Relaxed structures from a DFT study of these cases:
- a Si vacancy with added 2 H near the interface of Si3N4 on Si(001)
- a Si vacancy near the interface of Si3N4 on Si(001)

They can include metastable forms and reference structures, such as a clean host or a free molecule. Learned potentials proposed many of the starting structures, and made any amorphous part.

A periodic cell (H20N72Si162), relaxed in r2SCAN:
254
Lattice="11.5491 0 0 0 11.5491 0 0.5542 0.4135 28.1478" pbc="T T T"
N 6.814 3.549 0.026
Si 6.553 8.968 0.037
N 11.362 5.081 0.109
N 6.533 10.654 0.126
H 0.032 6.053 0.292
N 3.998 3.999 0.438
N 4.124 0.257 0.55
Si 9.696 0.464 0.808
Si 9.742 8.471 0.918
Si 9.89 4.568 0.994
Si 2.446 3.514 1.142
Si 5.594 3.821 1.211
Si 2.517 11.549 1.222
Si 2.804 7.726 1.344
Si 5.607 11.428 1.405
Si 5.207 7.837 1.553
Si 9.947 2.362 2.238
Si 2.101 5.671 2.378
Si 9.752 6.387 2.398
Si 5.863 5.805 2.534
Si 9.636 10.177 2.477
Si 5.957 1.923 2.577
Si 2.148 9.647 2.574
Si 2.245 1.827 2.694
Si 5.696 9.682 2.932
Si 8.008 2.129 3.741
Si 0.156 6.017 3.745
Si 0.183 2.115 3.813
Si 7.859 6.014 3.803
Si 0.088 9.842 3.793
Si 3.948 5.74 3.918
Si 7.818 9.803 3.953
Si 4.117 1.898 4.064
Si 3.823 9.7 4.231
Si 0.154 0.178 5.226
Si 7.884 0.219 5.244
Si 7.916 4.028 5.157
Si 0.163 4.055 5.164
Si 0.149 7.88 5.19
Si 4.027 3.882 5.327
Si 3.931 7.663 5.347
Si 7.834 7.845 5.275
Si 3.988 0.082 5.508
Si 9.796 0.111 6.64
Si 2.055 3.958 6.613
Si 5.997 3.959 6.596
Si 9.807 3.972 6.583
Si 5.913 7.771 6.641
Si 9.786 7.787 6.608
Si 2.006 0.133 6.726
Si 5.996 0.117 6.707
Si 2.011 7.777 6.66
Si 2.042 2.07 8.042
Si 5.96 2.067 8.021
Si 9.798 2.05 8.002
Si 5.949 5.848 8.002
Si 2.051 5.853 8.014
Si 9.793 5.86 8.004
Si 2.063 9.693 8.022
Si 5.952 9.687 8.013
Si 9.79 9.696 8.007
Si 4.009 2.042 9.371
Si 7.868 2.029 9.392
Si 11.703 2.038 9.423
Si 7.855 5.818 9.379
Si 11.71 5.825 9.398
Si 4.005 5.852 9.356
Si 7.857 9.645 9.392
Si 11.713 9.648 9.401
Si 4.012 9.677 9.367
Si 4.015 11.613 10.688
Si 7.818 11.61 10.701
Si 11.74 11.601 10.71
Si 7.865 3.927 10.81
Si 11.741 3.948 10.817
Si 4.01 3.956 10.76
Si 4.013 7.743 10.768
Si 7.836 7.704 10.774
Si 11.731 7.714 10.798
Si 9.776 11.596 11.98
Si 9.769 7.669 12.111
Si 2.129 11.585 12.083
Si 5.893 11.559 12.103
Si 2.14 3.946 12.197
Si 5.901 3.891 12.168
Si 9.818 3.95 12.158
Si 2.122 7.699 12.195
Si 5.912 7.674 12.185
Si 9.831 1.935 13.349
Si 9.713 9.666 13.298
Si 2.165 1.948 13.453
Si 5.821 1.918 13.481
Si 5.893 9.624 13.506
Si 2.104 9.672 13.485
Si 5.912 5.754 13.639
Si 9.838 5.831 13.617
Si 2.197 5.812 13.692
Si 7.865 1.899 14.591
Si 11.589 9.753 14.63
Si 11.76 1.937 14.7
Si 7.895 9.638 14.759
Si 3.992 9.577 14.945
Si 3.948 1.863 15.011
Si 7.873 5.73 14.969
Si 11.79 5.903 15.02
Si 4.102 5.69 15.233
Si 7.857 11.626 16.015
Si 7.891 3.634 16.119
Si 11.741 3.77 16.13
Si 11.606 11.593 16.073
Si 8.007 7.752 16.189
Si 11.807 8.054 16.195
Si 3.906 11.43 16.382
Si 4.386 7.773 16.471
Si 3.971 3.607 16.654
Si 9.831 3.119 17.333
N 1.459 8.832 17.276
H 9.753 9.662 17.344
Si 9.712 0.613 17.369
Si 9.88 8.156 17.45
Si 1.773 10.665 17.363
H 1.472 6.408 17.465
Si 6.038 11.578 17.491
Si 6.325 8.403 17.607
Si 6.174 3.139 17.662
Si 1.76 3.244 17.812
N 3.715 7.645 18.122
Si 2.016 7.515 18.274
N 6.292 10.036 18.286
N 6.296 1.48 18.501
N 1.44 1.744 18.545
N 9.805 4.054 18.882
N 6.66 4.293 18.933
N 1.314 4.581 18.927
N 6.203 7.348 18.998
H 7.05 10.091 18.98
H 3.366 9.348 19.326
N 4.094 5.212 19.355
Si 4.62 6.874 19.383
H 7.031 6.967 19.433
Si 10.01 11.13 19.501
Si 1.354 10.388 19.608
Si 8.232 4.092 19.669
Si 9.912 8.688 19.728
Si 11.334 4.372 19.756
N 11.268 9.843 19.767
Si 0.655 1.559 19.999
Si 2.448 5.271 20.021
N 1.826 6.943 19.973
N 2.675 9.424 20.071
N 8.808 10.065 20.133
Si 6.427 1.735 20.229
Si 5.366 4.349 20.15
N 10.613 0.89 20.371
H 9.927 1.628 20.521
N 7.84 2.653 20.635
N 5.104 2.773 20.683
N 11.935 3.049 20.688
H 6.133 8.91 20.92
N 9.198 7.783 21.027
N 1.428 11.673 20.985
N 8.371 5.093 21.093
N 4.203 7.292 21.085
Si 2.663 8.02 21.071
H 3.821 10.246 21.134
N 10.979 5.243 21.268
H 0.583 11.389 21.491
N 6.023 0.68 21.552
Si 8.316 9.268 21.613
N 2.868 4.759 21.682
N 5.692 5.167 21.653
H 6.501 5.775 21.688
Si 9.562 6.209 21.706
N 6.594 9.354 21.714
Si 8.264 3.644 22.008
Si 11.196 3.641 22.057
Si 4.215 5.883 22.148
N 4.005 10.649 22.061
Si 4.901 1.918 22.159
N 3.159 1.823 22.29
Si 5.725 10.713 22.333
Si 2.699 11.732 22.334
N 9.76 2.891 22.419
H 11.392 8.881 22.387
Si 2.445 3.369 22.705
N 2.248 8.347 22.687
H 10.86 0.409 22.85
N 11.195 8.036 22.91
N 0.796 3.2 23.2
N 8.918 9.598 23.244
N 9.265 6.448 23.445
N 7.929 3.868 23.723
Si 1.087 7.58 23.667
N 5.406 2.097 23.83
Si 9.769 8.127 23.816
N 2.065 11.05 23.797
N 10.837 11.629 23.815
N 8.206 1.033 23.885
Si 9.078 2.509 23.933
N 4.171 6.127 23.871
N 1.353 5.96 24.002
Si 2.643 9.406 24.044
N 6.089 10.901 24.033
H 4.361 7.987 24.178
Si 9.183 11.147 24.193
N 3.088 3.704 24.251
Si 6.574 0.967 24.477
Si 8.344 5.376 24.498
H 0.561 5.505 24.451
N 4.239 8.935 24.533
Si 2.788 5.357 24.707
Si 11.976 2.888 24.819
Si 0.748 11.675 24.773
N 7.007 6.372 24.882
Si 4.407 2.905 25.026
Si 5.438 5.759 24.983
N 10.275 2.618 25.07
N 1.389 8.589 25.055
Si 5.494 9.829 25.245
N 1.255 1.614 25.528
N 10.103 8.46 25.513
N 5.18 4.249 25.746
N 11.925 4.239 25.865
N 8.785 10.885 25.864
N 9.066 4.937 26.032
Si 11.694 9.098 26.144
N 11.879 10.785 26.11
N 6.553 1.081 26.217
N 3.885 1.831 26.287
Si 10.302 3.821 26.253
N 6.96 8.885 26.278
Si 8.814 9.266 26.34
Si 6.736 7.133 26.446
N 2.772 5.434 26.456
N 5.14 6.62 26.547
N 4.693 10.65 26.475
Si 2.271 1.801 26.937
H 3.937 10.139 26.911
Si 4.99 0.706 26.974
Si 4.402 5.151 27.049
Si 7.973 0.427 27.05
Si 1.385 4.671 27.149
H 10.306 3.306 27.623
Si 8.532 5.112 27.7
N 7.734 6.611 27.703
Si 11.983 11.102 27.798
N 9.018 1.357 27.917
N 2.018 3.265 27.922
N 11.62 9.258 27.942
N 8.843 9.018 28.043
N 2.011 11.945 27.97
H 7.72 2.999 28.128
H 8.339 7.333 28.086
H 2.973 8.296 28.059

A periodic cell (H20N72Si162), relaxed in r2SCAN:
254
Lattice="11.5491 0 0 0 11.5491 0 0.5542 0.4135 28.1478" pbc="T T T"
N 6.817 3.542 0.023
Si 6.556 8.96 0.035
N 11.364 5.07 0.102
N 6.535 10.646 0.122
H 0.037 6.042 0.286
N 4.003 3.996 0.435
N 4.128 0.252 0.549
Si 9.702 0.457 0.802
Si 9.75 8.466 0.911
Si 9.895 4.559 0.993
Si 2.45 3.507 1.136
Si 5.598 3.816 1.21
Si 2.521 11.545 1.22
Si 2.809 7.722 1.346
Si 5.611 11.422 1.403
Si 5.211 7.831 1.553
Si 9.952 2.355 2.236
Si 2.107 5.667 2.378
Si 9.759 6.382 2.395
Si 5.869 5.8 2.535
Si 9.643 10.17 2.474
Si 5.962 1.918 2.575
Si 2.155 9.643 2.577
Si 2.249 1.823 2.691
Si 5.703 9.677 2.932
Si 8.013 2.126 3.739
Si 0.162 6.014 3.745
Si 0.188 2.113 3.812
Si 7.865 6.012 3.804
Si 0.095 9.839 3.795
Si 3.954 5.738 3.92
Si 7.825 9.8 3.954
Si 4.122 1.897 4.063
Si 3.832 9.697 4.235
Si 0.16 0.178 5.226
Si 7.89 0.218 5.243
Si 7.923 4.025 5.157
Si 0.168 4.052 5.163
Si 0.155 7.876 5.193
Si 4.035 3.881 5.33
Si 7.84 7.842 5.279
Si 3.939 7.66 5.355
Si 3.994 0.082 5.508
Si 9.801 0.112 6.64
Si 2.061 3.957 6.614
Si 6.007 3.958 6.599
Si 9.814 3.97 6.584
Si 9.792 7.786 6.613
Si 2.012 0.135 6.726
Si 6.002 0.121 6.708
Si 2.016 7.775 6.666
Si 5.922 7.766 6.653
Si 2.047 2.071 8.045
Si 5.968 2.069 8.027
Si 9.805 2.05 8.005
Si 2.057 5.849 8.019
Si 5.963 5.839 8.018
Si 9.802 5.857 8.007
Si 2.065 9.697 8.023
Si 5.958 9.692 8.015
Si 9.796 9.699 8.008
Si 4.014 2.047 9.375
Si 7.877 2.029 9.399
Si 11.709 2.036 9.428
Si 4.01 5.846 9.363
Si 7.874 5.816 9.398
Si 11.715 5.823 9.405
Si 4.015 9.684 9.365
Si 7.863 9.655 9.392
Si 11.718 9.656 9.406
Si 4.013 11.62 10.691
Si 7.835 11.615 10.712
Si 11.743 11.606 10.723
Si 7.886 3.917 10.832
Si 11.741 3.943 10.827
Si 4.004 3.952 10.778
Si 4.016 7.747 10.758
Si 7.853 7.719 10.775
Si 11.738 7.717 10.796
Si 9.785 11.59 12.006
Si 9.783 7.71 12.115
Si 2.134 11.576 12.095
Si 5.898 11.561 12.096
Si 2.125 3.93 12.222
Si 5.908 3.893 12.172
Si 9.839 3.927 12.2
Si 2.13 7.713 12.186
Si 5.919 7.681 12.167
Si 9.861 1.904 13.416
Si 9.831 9.684 13.353
Si 2.138 1.928 13.488
Si 5.825 1.916 13.477
Si 5.919 9.623 13.492
Si 2.071 9.665 13.495
Si 5.904 5.769 13.63
Si 9.826 5.86 13.591
Si 2.181 5.827 13.678
Si 7.859 1.913 14.6
Si 7.94 9.65 14.724
Si 11.653 10.086 14.738
Si 11.774 1.902 14.822
Si 4.001 9.552 14.901
Si 3.946 1.847 15.002
Si 7.867 5.767 14.956
Si 11.762 6.025 14.98
Si 4.083 5.687 15.217
Si 11.645 3.899 16.041
Si 7.868 11.62 15.996
Si 7.829 3.674 16.105
Si 11.788 8.206 16.091
Si 7.999 7.792 16.187
Si 3.938 11.396 16.344
Si 4.378 7.758 16.455
Si 3.937 3.592 16.641
Si 0.368 0.69 16.863
Si 9.765 3.208 17.315
N 1.436 8.804 17.282
Si 1.842 10.551 17.334
Si 9.633 0.711 17.404
H 1.465 6.372 17.437
Si 9.897 8.229 17.401
H 9.778 9.748 17.431
Si 6.048 11.565 17.483
Si 6.306 8.395 17.599
Si 6.139 3.135 17.665
Si 1.638 3.341 17.7
N 3.698 7.618 18.105
N 0.97 1.781 18.289
Si 1.999 7.47 18.254
N 6.265 10.025 18.29
N 6.279 1.471 18.493
N 9.774 4.089 18.88
N 6.636 4.282 18.937
N 1.3 4.548 18.936
N 6.189 7.33 18.983
H 6.986 10.066 19.018
N 4.078 5.185 19.344
H 3.411 9.279 19.331
Si 4.606 6.846 19.366
H 7.014 6.936 19.409
Si 9.867 11.202 19.478
Si 1.523 10.482 19.611
Si 8.204 4.086 19.675
Si 11.307 4.345 19.749
Si 9.854 8.643 19.697
N 11.31 9.875 19.866
Si 0.583 1.482 20.001
Si 2.441 5.248 20.022
N 1.812 6.915 19.957
N 2.722 9.384 20.075
Si 6.404 1.72 20.226
Si 5.344 4.325 20.154
N 8.811 10.029 20.152
N 10.559 0.837 20.442
N 7.818 2.641 20.634
N 11.926 3.003 20.649
H 9.915 1.59 20.686
N 5.077 2.749 20.675
N 1.618 11.794 20.741
H 6.1 8.871 20.944
H 11.235 10.108 20.865
N 9.181 7.75 21.015
N 8.357 5.076 21.103
N 4.197 7.258 21.07
Si 2.657 7.987 21.059
H 3.825 10.197 21.153
N 10.976 5.207 21.262
N 6.008 0.663 21.549
Si 8.29 9.232 21.633
N 2.858 4.746 21.682
N 5.679 5.137 21.655
H 6.491 5.741 21.685
Si 9.56 6.177 21.706
N 6.571 9.34 21.716
Si 8.256 3.622 22.011
Si 11.203 3.6 22.038
Si 4.208 5.866 22.148
N 3.975 10.643 22.066
Si 4.883 1.9 22.165
Si 2.628 11.746 22.211
N 3.155 1.823 22.32
Si 5.691 10.703 22.337
N 9.758 2.865 22.401
H 11.428 8.951 22.543
Si 2.449 3.356 22.716
N 2.244 8.32 22.667
H 10.921 11.772 22.794
N 11.198 8.035 22.913
N 0.797 3.188 23.189
N 8.913 9.571 23.24
N 9.28 6.429 23.443
N 7.942 3.847 23.723
Si 1.096 7.57 23.673
N 2.017 11.047 23.709
N 5.412 2.095 23.826
Si 9.774 8.105 23.827
N 10.827 11.598 23.796
N 8.202 1.017 23.876
Si 9.089 2.482 23.924
N 4.171 6.121 23.869
N 1.351 5.95 24.005
Si 2.647 9.431 23.98
N 6.082 10.894 24.03
H 4.331 7.973 24.201
Si 9.179 11.134 24.185
N 3.085 3.702 24.26
Si 6.572 0.959 24.474
Si 8.352 5.356 24.499
H 0.562 5.494 24.457
N 4.23 8.94 24.512
Si 2.789 5.354 24.712
Si 0.745 11.66 24.741
Si 11.984 2.873 24.81
N 7.016 6.356 24.874
Si 4.409 2.897 25.024
Si 5.442 5.75 24.978
N 1.399 8.601 25.032
N 10.284 2.6 25.06
Si 5.484 9.821 25.239
N 1.264 1.597 25.51
N 10.107 8.452 25.514
N 5.182 4.243 25.743
N 11.931 4.222 25.858
N 8.788 10.877 25.858
N 9.074 4.92 26.03
Si 11.707 9.098 26.132
N 11.892 10.784 26.098
N 6.555 1.071 26.213
Si 10.309 3.8 26.248
N 3.89 1.82 26.282
N 6.965 8.876 26.273
Si 8.818 9.259 26.339
Si 6.744 7.124 26.439
N 2.774 5.434 26.459
N 5.147 6.615 26.537
N 4.694 10.639 26.476
Si 2.273 1.788 26.926
H 3.926 10.136 26.9
Si 7.976 0.418 27.047
Si 4.993 0.697 26.973
Si 4.405 5.148 27.046
Si 1.389 4.659 27.145
H 10.314 3.289 27.619
Si 8.54 5.101 27.698
N 7.744 6.601 27.693
Si 11.989 11.099 27.787
N 9.022 1.348 27.911
N 2.024 3.254 27.914
N 11.625 9.257 27.932
N 8.846 9.012 28.041
N 2.016 11.937 27.966
H 7.721 2.991 28.126
H 8.345 7.324 28.08
H 2.978 8.295 28.061

A periodic cell (H20N72Si162, charge +2), relaxed in HSE06:
254
Lattice="11.5491 0 0 0 11.5491 0 0.5542 0.4135 28.1478" pbc="T T T"
N 6.861 3.552 0.022
N 11.402 5.046 0.121
Si 6.556 8.969 0.056
N 6.533 10.655 0.122
H 0.078 6.019 0.285
N 4.041 3.97 0.463
N 4.144 0.25 0.575
Si 9.7 0.466 0.821
Si 9.919 4.567 0.989
Si 9.718 8.485 0.97
Si 2.489 3.487 1.151
Si 5.643 3.813 1.208
Si 2.54 11.537 1.238
Si 2.825 7.722 1.34
Si 5.628 11.425 1.416
Si 5.216 7.83 1.558
Si 9.967 2.371 2.224
Si 2.132 5.661 2.35
Si 9.773 6.396 2.382
Si 5.895 5.804 2.513
Si 9.637 10.203 2.497
Si 5.994 1.921 2.568
Si 2.172 9.636 2.573
Si 2.275 1.814 2.702
Si 5.717 9.677 2.93
Si 8.04 2.138 3.72
Si 0.191 6.033 3.701
Si 0.208 2.126 3.784
Si 7.883 6.028 3.776
Si 0.11 9.853 3.768
Si 3.977 5.749 3.886
Si 7.829 9.819 3.954
Si 4.156 1.908 4.052
Si 3.844 9.708 4.223
Si 7.943 4.048 5.111
Si 0.199 4.079 5.102
Si 0.179 7.892 5.146
Si 0.182 0.192 5.183
Si 7.907 0.24 5.218
Si 7.862 7.855 5.245
Si 4.063 3.899 5.297
Si 3.962 7.667 5.316
Si 4.02 0.094 5.487
Si 9.848 4.003 6.5
Si 9.828 0.125 6.583
Si 2.08 3.985 6.553
Si 6.038 3.986 6.553
Si 2.036 7.795 6.613
Si 5.943 7.79 6.602
Si 9.82 7.801 6.555
Si 6.03 0.14 6.674
Si 2.028 0.156 6.678
Si 9.844 2.09 7.892
Si 9.833 5.872 7.93
Si 9.824 9.714 7.939
Si 2.064 2.101 7.972
Si 6.001 2.096 7.966
Si 2.077 5.873 7.956
Si 5.989 5.874 7.96
Si 2.088 9.718 7.963
Si 5.99 9.708 7.964
Si 4.034 2.085 9.277
Si 7.947 2.075 9.282
Si 11.713 2.078 9.329
Si 0.184 5.847 9.328
Si 7.915 5.844 9.311
Si 4.032 5.877 9.284
Si 0.187 9.675 9.334
Si 4.04 9.708 9.293
Si 7.905 9.672 9.326
Si 4.051 11.665 10.578
Si 7.92 11.673 10.58
Si 11.748 11.651 10.604
Si 7.894 3.941 10.721
Si 4.027 3.98 10.677
Si 11.747 3.969 10.734
Si 0.21 7.738 10.719
Si 7.918 7.732 10.699
Si 4.052 7.773 10.678
Si 9.832 11.615 11.941
Si 2.135 11.662 11.933
Si 5.985 11.684 11.905
Si 5.98 7.685 12.044
Si 5.927 3.897 12.06
Si 2.142 3.965 12.092
Si 9.829 4.003 12.078
Si 2.148 7.724 12.089
Si 9.837 7.713 12.081
Si 6.115 9.735 13.169
Si 9.772 1.986 13.259
Si 9.841 9.71 13.321
Si 2.161 9.754 13.281
Si 5.798 1.943 13.408
Si 2.16 1.978 13.358
Si 5.951 5.755 13.497
Si 2.187 5.822 13.567
Si 9.836 5.856 13.565
Si 4.205 9.732 14.426
Si 7.829 1.954 14.536
Si 11.737 2.03 14.588
Si 7.932 9.665 14.665
Si 11.796 9.693 14.671
Si 7.856 5.769 14.896
Si 11.8 5.883 14.937
Si 3.897 1.843 14.962
Si 4.108 5.646 15.015
Si 4.383 7.883 15.77
Si 11.306 11.676 15.799
Si 7.854 11.651 15.909
Si 7.839 3.682 16.076
Si 11.7 3.798 16.103
Si 7.895 7.794 16.128
Si 0.407 7.928 16.206
Si 4.044 11.266 16.176
Si 3.966 3.633 16.584
Si 2.655 8.577 17.041
H 9.728 9.788 17.122
N 2.856 10.356 17.192
Si 9.65 0.726 17.321
Si 9.775 3.189 17.295
Si 9.857 8.293 17.283
Si 6.03 8.412 17.429
Si 6.062 11.579 17.425
Si 6.146 3.141 17.65
Si 1.758 3.408 17.776
H 1.802 1.041 18.046
N 6.151 10.005 18.181
H 2.826 10.67 18.156
N 6.271 1.474 18.467
N 2.944 7.631 18.488
N 1.463 1.824 18.592
H 6.39 6.484 18.691
N 5.779 7.297 18.731
H 11.753 7.515 18.761
N 9.769 4.05 18.865
N 6.609 4.307 18.919
H 6.832 9.947 18.944
N 1.283 4.649 18.952
N 3.991 5.175 19.416
Si 4.265 6.892 19.396
Si 1.51 7.583 19.415
Si 9.85 11.22 19.437
N 11.102 9.964 19.506
Si 9.746 8.729 19.604
Si 8.188 4.091 19.668
Si 11.283 4.347 19.768
Si 0.659 1.487 20.114
N 8.71 10.103 20.11
Si 6.393 1.71 20.224
Si 5.322 4.323 20.164
Si 2.435 5.054 20.24
N 10.571 0.919 20.289
N 1.888 8.972 20.437
Si 0.905 10.243 20.398
N 7.797 2.657 20.621
H 9.968 1.641 20.682
N 5.069 2.728 20.678
N 0.423 3.034 20.677
N 1.762 6.556 20.715
H 3.961 10.382 20.931
N 9.241 7.81 20.98
N 1.471 11.69 21.002
N 8.362 5.091 21.072
H 6.069 8.671 21.143
N 4.209 7.251 21.172
N 10.93 5.181 21.273
N 5.988 0.621 21.531
Si 2.654 7.848 21.512
N 5.748 5.119 21.637
H 6.515 5.775 21.58
Si 8.313 9.258 21.625
Si 9.547 6.208 21.683
N 3.025 4.507 21.787
N 6.595 9.292 21.754
N 3.972 10.511 21.94
Si 8.269 3.639 21.997
Si 11.212 3.605 22.072
Si 4.894 1.865 22.177
Si 4.281 5.765 22.206
Si 5.696 10.646 22.335
N 3.174 1.69 22.376
N 9.764 2.837 22.371
Si 2.681 11.603 22.361
Si 2.485 3.223 22.826
H 11.561 9.013 22.788
H 10.983 11.756 22.84
N 11.292 8.069 23.049
N 2.385 8.194 23.081
N 0.807 3.135 23.212
N 8.96 9.595 23.227
N 9.275 6.478 23.412
N 7.983 3.868 23.704
N 5.438 2.086 23.828
Si 9.799 8.133 23.846
N 10.878 11.573 23.834
N 8.22 1.006 23.873
Si 9.097 2.479 23.911
N 4.217 6.016 23.906
Si 1.101 7.502 23.918
N 2.094 10.923 23.862
N 6.059 10.878 24.03
N 1.361 5.865 24.091
H 4.427 7.976 24.242
Si 9.21 11.134 24.201
Si 2.668 9.318 24.338
N 3.078 3.604 24.361
Si 6.587 0.938 24.473
Si 8.383 5.379 24.491
H 0.613 5.367 24.571
N 4.3 8.883 24.68
Si 11.992 2.824 24.843
Si 2.828 5.274 24.757
Si 0.772 11.613 24.816
N 7.035 6.348 24.891
Si 5.484 5.696 25.023
N 10.286 2.594 25.053
Si 4.449 2.848 25.075
N 1.395 8.507 25.307
Si 5.561 9.812 25.309
N 1.281 1.555 25.543
N 10.084 8.451 25.555
N 5.218 4.194 25.784
N 11.949 4.159 25.904
N 8.782 10.874 25.86
N 9.113 4.942 26.011
N 6.569 1.059 26.208
N 11.858 10.768 26.164
N 3.914 1.773 26.31
Si 10.309 3.787 26.253
N 6.975 8.876 26.29
Si 11.65 9.089 26.265
Si 8.805 9.266 26.368
N 2.809 5.392 26.495
Si 6.763 7.114 26.456
N 4.732 10.623 26.521
N 5.184 6.565 26.567
Si 5.026 0.674 27.008
Si 2.3 1.76 26.956
H 4.052 10.071 27.025
Si 7.986 0.419 27.053
Si 4.436 5.107 27.078
Si 1.419 4.619 27.176
H 10.243 3.267 27.619
Si 8.576 5.115 27.688
N 7.781 6.614 27.7
Si 11.985 11.107 27.848
N 9.031 1.34 27.92
N 2.063 3.223 27.941
N 11.6 9.276 28.024
N 2.023 11.92 27.998
H 7.764 3.003 28.119
H 8.375 7.342 28.083
H 3.002 8.31 28.057
N 8.838 9.028 28.069
